Crystal	Case	Method	Remark	Result
Si(111) with one H bonded to every outermost Si atom	etch step (*Si)SiF3 + HF(g) + NH3(g) → *SiH + NH3(g) + SiF4(g) (HF breaking the last Si-Si back bond, with NH3 as the proton's relay; once the site has reacted with 2 HF), 1.15 nm² cell	transition-state theory on HSE06-D3(BJ)//r2SCAN+rVV10 with a ωB97M-V cluster correction	r2SCAN+rVV10 missed its lab check on barriers	log10 of the unimolecular rate constant in s⁻¹ at 25 °C, adsorbed state to transition state 2.7; log10 of the unimolecular rate constant in s⁻¹ at 250 °C, adsorbed state to transition state 5.9; log10 of the unimolecular rate constant in s⁻¹ at 600 °C, adsorbed state to transition state 7.5
clean mixed-dimer InP(001)-(2×4) surface	reaction PH2C(CH3)3(g) → PHC(CH3)3* + H* (dissociative adsorption; PHC(CH3)3 goes to the In atom and H to the P atom) at the two atoms of one dimer (bare In and bare P), 2.77 nm² cell	transition-state theory on rev-vdW-DF2//r2SCAN+rVV10	r2SCAN+rVV10 missed its lab check on barriers	log10 of the rate coefficient in s⁻¹ for crossing the barrier out of the adsorbed state at 400 °C 5.2; log10 of the rate coefficient in s⁻¹ for crossing the barrier out of the adsorbed state at 550 °C 6.6; log10 of the rate coefficient in s⁻¹ for crossing the barrier out of the adsorbed state at 700 °C 7.6
β-Si3N4(0001) with 6.0 NH2 and 6.0 NH per nm²	reaction N-H* + N-Hf(NH2)3* → (N)2Hf(NH2)2* + NH3 (condensation; following N-H* + HfCl4 → N-HfCl3* + HCl and then N-HfCl3* + NH3 → N-HfCl2(NH2)* + HCl and then N-HfCl2(NH2)* + NH3 → N-HfCl(NH2)2* + HCl and then N-HfCl(NH2)2* + NH3 → N-Hf(NH2)3* + HCl; the grafted Hf is bonded to one N and two NH2 of the surface), 1.50 nm² cell	transition-state theory on HSE06-D3(BJ)//r2SCAN+rVV10	not checked against measurements	decadic logarithm of the kinetic constant for passing over the barrier, k in s⁻¹, at 100 °C 10.1; decadic logarithm of the kinetic constant for passing over the barrier, k in s⁻¹, at 200 °C 10.7; decadic logarithm of the kinetic constant for passing over the barrier, k in s⁻¹, at 300 °C 11.1; decadic logarithm of the kinetic constant for passing over the barrier, k in s⁻¹, at 400 °C 11.4
α-AlF₃(011̄2) + 1 AlF₃	ligand transfer F* + AlCl2(CH3) → Cl* + AlFCl(CH3), which hands Cl to the added Al atom (originally bonded to 5 F), 1.92 nm² cell	transition-state theory on r2SCAN+rVV10	this method missed its lab check on barriers; a higher saddle may lie on the way; a lower path may exist; the barrier may be largely the molecule's release from another site	log10 of the unimolecular rate constant in s⁻¹ at 150 °C, adsorbed state to transition state -22.2; log10 of the unimolecular rate constant in s⁻¹ at 250 °C, adsorbed state to transition state -15.3; log10 of the unimolecular rate constant in s⁻¹ at 350 °C, adsorbed state to transition state -10.7
clean Si(001)-(2×1)	reaction AsH2C(CH3)3(g) → AsHC(CH3)3* + H* (dissociative adsorption; AsHC(CH3)3 goes to the Si atom and H to the Ge atom) at the two atoms of one dimer (bare Si and bare Ge), 2.36 nm² cell	transition-state theory on HSE06-D3(BJ)//r2SCAN+rVV10	r2SCAN+rVV10 missed its lab check on barriers	log10 of the rate coefficient in s⁻¹ for crossing the barrier out of the adsorbed state at 400 °C 7.0; log10 of the rate coefficient in s⁻¹ for crossing the barrier out of the adsorbed state at 600 °C 8.3; log10 of the rate coefficient in s⁻¹ for crossing the barrier out of the adsorbed state at 800 °C 9.1; log10 of the rate coefficient in s⁻¹ for crossing the barrier out of the adsorbed state at 1000 °C 9.7
monoclinic HfO₂(1̄11) with hydroxyl coverages of 2.3 OH/nm² (terminal) and 2.3 OH/nm² (bridging)	reaction O-H* + HfI4 → O-HfI3* + HI (first ligand exchange), 1.31 nm² cell	transition-state theory on HSE06-D3(BJ)//r2SCAN+rVV10	r2SCAN+rVV10 missed its lab check on barriers; a higher saddle may lie on the way; a lower path may exist; other bonds change too; the products lie above the transition state	log10 of the rate coefficient in s⁻¹ for crossing the barrier out of the adsorbed state at 100 °C -2.9; log10 of the rate coefficient in s⁻¹ for crossing the barrier out of the adsorbed state at 200 °C 0.5; log10 of the rate coefficient in s⁻¹ for crossing the barrier out of the adsorbed state at 300 °C 2.7; log10 of the rate coefficient in s⁻¹ for crossing the barrier out of the adsorbed state at 400 °C 4.2
α-cristobalite SiO₂(101) with 4.9 single Si-OH groups per nm²	reaction O-Zr(NMe2)3* → O-Zr(NMe2)(NMeCH2)* + HNMe2 (hydrogen transfer between ligands; following O-H* + Zr(NMe2)4 → O-Zr(NMe2)3* + HNMe2; the grafted Zr is bonded to one O and one OH of the surface), 1.63 nm² cell	transition-state theory on r2SCAN+rVV10	not checked against measurements; a lower path may exist	decadic logarithm of the kinetic constant for passing over the barrier, k in s⁻¹, at 100 °C -4.0; decadic logarithm of the kinetic constant for passing over the barrier, k in s⁻¹, at 200 °C -0.6; decadic logarithm of the kinetic constant for passing over the barrier, k in s⁻¹, at 300 °C 1.7; decadic logarithm of the kinetic constant for passing over the barrier, k in s⁻¹, at 400 °C 3.3
LaF3(0001)	ligand transfer F* + BCl3 → Cl* + BFCl2, which hands Cl to a top La atom (originally bonded to 9 F), 1.33 nm² cell	transition-state theory on ωB97M-V//r2SCAN+rVV10	r2SCAN+rVV10 missed its lab check on barriers; the products lie above the transition state	log10 of the unimolecular rate constant in s⁻¹ at 150 °C, adsorbed state to transition state 7.3; log10 of the unimolecular rate constant in s⁻¹ at 250 °C, adsorbed state to transition state 8.3; log10 of the unimolecular rate constant in s⁻¹ at 350 °C, adsorbed state to transition state 9.0
AlN (101̄0) surface, NH₂:Al = 1:1 and H:N = 1:1 in the top layer, NH₂ on Al and H on N	reaction N-H* + AlCl3 → N-AlCl2* + HCl (first ligand exchange), 0.93 nm² cell	transition-state theory on RPBE//r2SCAN+rVV10	r2SCAN+rVV10 missed its lab check on barriers; the products lie above the transition state	log10 of the rate coefficient in s⁻¹ for crossing the barrier out of the adsorbed state at 100 °C 7.6; log10 of the rate coefficient in s⁻¹ for crossing the barrier out of the adsorbed state at 200 °C 8.7; log10 of the rate coefficient in s⁻¹ for crossing the barrier out of the adsorbed state at 300 °C 9.5; log10 of the rate coefficient in s⁻¹ for crossing the barrier out of the adsorbed state at 400 °C 10.0
otherwise H-covered 4H-SiC(0001) with bilayer steps	reaction CH3* + H* → CH4(g) (recombinative desorption) at an atom of a step's edge and the lower terrace's nearest (C-CH3 and Si-H), 2.62 nm² cell	transition-state theory on HSE06-D3(BJ)//r2SCAN+rVV10	r2SCAN+rVV10 missed its lab check on barriers; a state with two lone dangling bonds may have a lower, spin-polarized form	decadic logarithm of the kinetic constant for passing over the barrier, k in s⁻¹, at 1100 °C 3.5; decadic logarithm of the kinetic constant for passing over the barrier, k in s⁻¹, at 1350 °C 5.4; decadic logarithm of the kinetic constant for passing over the barrier, k in s⁻¹, at 1600 °C 6.8
bare α-Al2O3(0001)	reaction HfCl3* → HfCl2* + Cl* (further dissociation; following HfCl4 → HfCl3* + Cl*; the grafted Hf is bonded to three O of the surface), 1.37 nm² cell	transition-state theory on HSE06-D3(BJ)//r2SCAN+rVV10	not checked against measurements; a lower path may exist	common logarithm of the rate constant in s⁻¹ for going from the path's initial state over the barrier at 100 °C -22.9; common logarithm of the rate constant in s⁻¹ for going from the path's initial state over the barrier at 200 °C -15.3; common logarithm of the rate constant in s⁻¹ for going from the path's initial state over the barrier at 300 °C -10.4; common logarithm of the rate constant in s⁻¹ for going from the path's initial state over the barrier at 400 °C -7.0
Ge(110) surface with all other surface sites capped by H	reaction SiH2Cl* → SiH* + HCl(g) (elimination from an adsorbed fragment; the group's Cl leaves with one of its own H atoms) at two bonded surface atoms (Ge-SiH2Cl and Ge-H), 1.36 nm² cell	transition-state theory on ωB97M-V//r2SCAN+rVV10	not checked against measurements; the products lie above the transition state	decadic logarithm of the kinetic constant for passing over the barrier, k in s⁻¹, at 300 °C -14.1; decadic logarithm of the kinetic constant for passing over the barrier, k in s⁻¹, at 400 °C -10.0; decadic logarithm of the kinetic constant for passing over the barrier, k in s⁻¹, at 500 °C -7.0
β-phase ZrF₄(100)	ligand transfer F* + AlCl3 → Cl* + AlFCl2, which hands Cl to a top Zr atom (originally bonded to 6 F), 1.54 nm² cell	transition-state theory on r2SCAN+rVV10	this method missed its lab check on barriers; a higher saddle may lie on the way; a lower path may exist; the products lie above the transition state	log10 of the unimolecular rate constant in s⁻¹ at 150 °C, adsorbed state to transition state 12.0; log10 of the unimolecular rate constant in s⁻¹ at 250 °C, adsorbed state to transition state 12.1; log10 of the unimolecular rate constant in s⁻¹ at 350 °C, adsorbed state to transition state 12.2
otherwise unpassivated GaN(101̄0) surface	reaction Ga(CH3)2* + H* → GaCH3* + CH4(g) (elimination from an adsorbed fragment; the group's CH3 leaves with the other site's H) at two bonded surface atoms (Ga-H and N-Ga(CH3)2), 1.32 nm² cell	transition-state theory on r2SCAN+rVV10	not checked against measurements	decadic logarithm of the kinetic constant for passing over the barrier, k in s⁻¹, at 700 °C 1.8; decadic logarithm of the kinetic constant for passing over the barrier, k in s⁻¹, at 900 °C 3.8; decadic logarithm of the kinetic constant for passing over the barrier, k in s⁻¹, at 1100 °C 5.3
Pt(111) + 5.6 Cl nm⁻² (terrace)	etch step *PtCl3 + *Cl → PtCl4(g) (the Pt is an adatom, and takes Cl from the terrace), 1.07 nm² cell	transition-state theory on r2SCAN+rVV10	not checked against measurements; a higher saddle may lie on the way; its electronic state is in doubt; the products lie above the transition state	decimal logarithm of the rate constant for surmounting the barrier (s⁻¹) at T = 25 °C 3.3; decimal logarithm of the rate constant for surmounting the barrier (s⁻¹) at T = 250 °C 7.3; decimal logarithm of the rate constant for surmounting the barrier (s⁻¹) at T = 600 °C 9.4
otherwise H-covered Si(001)-2×1	reaction SiHCl3(g) → SiHCl2* + Cl* (dissociative adsorption; SiHCl2 goes to the Sn atom and Cl to the Si atom) at the two atoms of one dimer (bare Si and bare Sn), 2.36 nm² cell	transition-state theory on r2SCAN+rVV10	this method missed its lab check on barriers	log10 of the rate coefficient in s⁻¹ for crossing the barrier out of the adsorbed state at 800 °C 9.7; log10 of the rate coefficient in s⁻¹ for crossing the barrier out of the adsorbed state at 1000 °C 10.0
clean 2×1 surface of pseudomorphic Si₀.₇₅Ge₀.₂₅(001) with the Si in-plane lattice parameter (in-plane strain −1.0%)	reaction B (adatom) + Si (top layer) → B (top layer) + Si (adatom) (an adatom's exchange into the top layer), 2.36 nm² cell	transition-state theory on rev-vdW-DF2//r2SCAN+rVV10	not checked against measurements; one random arrangement of the alloy	decadic logarithm of the kinetic constant for passing over the barrier, k in s⁻¹, at 400 °C 6.9; decadic logarithm of the kinetic constant for passing over the barrier, k in s⁻¹, at 600 °C 8.3; decadic logarithm of the kinetic constant for passing over the barrier, k in s⁻¹, at 800 °C 9.3; decadic logarithm of the kinetic constant for passing over the barrier, k in s⁻¹, at 1000 °C 9.9
bare Ru(0001) surface	reaction Ti(NMe2)4 → Ti(NMe2)3* + NMe2* (dissociative adsorption), 1.01 nm² cell	transition-state theory on r2SCAN+rVV10	this method missed its lab check on barriers	log10 of the rate coefficient in s⁻¹ for crossing the barrier out of the adsorbed state at 100 °C 2.9; log10 of the rate coefficient in s⁻¹ for crossing the barrier out of the adsorbed state at 200 °C 5.1; log10 of the rate coefficient in s⁻¹ for crossing the barrier out of the adsorbed state at 300 °C 6.6; log10 of the rate coefficient in s⁻¹ for crossing the barrier out of the adsorbed state at 400 °C 7.6